Zr6IrBiSb (P-6, no. 174) | r2SCAN | enthalpy of formation -0.69 eV atom⁻¹
Pt5Sn(010) (Cmmm, no. 65), 11.9 Å thick | PBEsol | surface energy σ 2.06 J m⁻²
CuCdAlS3(010) (Cm, no. 8), 7.6 Å thick | r2SCAN | surface energy σ 0.50 J m⁻²
HfTi2CrC4(010) (C2/m, no. 12), 6.1 Å thick | PBEsol | surface energy σ 3.17 J m⁻²
NbSiSe (P4/nmm, no. 129), Ga_Si, substituted fraction x = 1/8 | r2SCAN+D3(BJ) | mean density of states in a window of roughly ±0.4 eV centred on EF 0.387 states/eV per atom
BaCu3O4 (Cmmm, no. 65), Li_Cu (site 1 of 2), 8.33% Li substitution | PBEsol+DMFT | largest lasting magnetic moment of any d shell in the paramagnetic regime 0.642 μB | maximum equal-time d-shell moment 0.914 μB
Ni4Au3(101) (I4/mmm, no. 139), 8.2 Å thick | r2SCAN | mean nearest-neighbour distance 2.457 angstrom | vertical distance between the film's topmost and bottommost nuclei 7.222 angstrom | minimum interatomic distance 2.326 angstrom
RhPd2In4 (I4/mmm), neutral In vacancy, 28-atom cell | r2SCAN | mean density of states in a window of roughly ±0.4 eV centred on EF 0.445 states/eV per atom